First-principles data

Cs2Pd3ZrF12 in R-3m
functional: DFT-r2SCAN
formation energy: -2.49 eV/atom

Ge₂Ni₆Si in P-62m, without spin polarization
functional: DFT-r2SCAN
density: 8.40 g/cm³
cohesive energy: 4.85 eV/atom
states at Fermi level: 0.26 per eV per atom

As₃K₇ in R-3m
functional: DFT-HSE06
computed least direct gap: 0.32 eV
density: 2.33 g/cm³
energy above competing phases: 16 meV/atom

Au₂BiIn₂ in P-3m1, without spin polarization
functional: DFT-r2SCAN
computed band gap: 0.00 eV

As₃Li₇Ni₂ in P3m1
functional: DFT-r2SCAN
volume: 12.6 Å³/atom

Bi₂Te₄Zn in P3m1
functional: r²SCAN+rVV10
formation energy: -0.29 eV/atom

GdReOs in Cmcm
functional: DFT-r2SCAN
density: 16.03 g/cm³
energy above competing phases: -34 meV/atom
cohesive energy: 6.78 eV/atom
states at Fermi level: 0.71 per eV per atom

rhombohedral FOY
functional: r²SCAN+rVV10
net magnetic moment: 0.00 μB/atom

I₆K₂Ni in P4/mnc
functional: r²SCAN+rVV10
computed band gap: 0.15 eV

CaNi₅Si₃ in Cmcm, compare: mixture
functional: RPBE
volume in RPBE: 14.34 Å³ per atom
formation energy in RPBE: -0.567 eV per atom

BiNa₃O₅Sn in C2/m
functional: DFT-r2SCAN
electronic permittivity by r2SCAN: 3.81

AgKO₆Ta₂ in R32
functional: DFT-r2SCAN
formation energy: -2.57 eV/atom

BaAg2TiSe4 in Cc
functional: DFT-HSE06
computed least direct gap: 2.47 eV

Al₂B₂Na₂O₇ in Cm
functional: r²SCAN+rVV10
net magnetic moment: 0.00 μB/atom

CrF₄Tl in C2/c
functional: r²SCAN+U
largest altermagnetic splitting: 0.23 eV
mean altermagnetic splitting: 0.039 eV
lead of the best altermagnetic order over the best other: 0.0 meV per magnetic atom

Ni₃Si₂Th₂ in Cmcm
functional: DFT-r2SCAN
density: 9.25 g/cm³
energy above competing phases: 17 meV/atom
cohesive energy: 5.78 eV/atom
states at Fermi level: 0.85 per eV per atom